[RPBE] S at the Σ5 (310)[001] symmetric tilt grain boundary in fcc Rh, one solute atom per 0.91 nm² (remark: the same calculation in r2SCAN missed its lab check): lowest segregation energy, referenced to a substitutional site in bulk Rh (negative values favour segregation) = -1.65 eV